Computed values

We ran r2SCAN with HSE06 band edges on crystalline WZn on amorphous ZrO2 with 2 O/nm² between them (remark: a learned potential made the glass; doubtful) and found that its hole barrier is 3.795 eV.
When crystalline RuTa on amorphous HfO2 is calculated with r2SCAN with HSE06 band edges (remark: a learned potential made the glass; doubtful), the hole barrier is 3.915 eV.
We ran r2SCAN with dielectric-dependent hybrid r2SCAN band edges on amorphous SiO2 on Ge(001) (remark: a learned potential made the glass; this method missed its lab check) and found that its hole barrier is 4.90 eV and its photoemission threshold is 4.77 eV.
When a-Zn₀.₆Al₀.₄O₁.₂ on a GaN substrate is calculated with r2SCAN with hybrid band edges (remark: a learned potential made the glass), the hole barrier is 1.052 eV.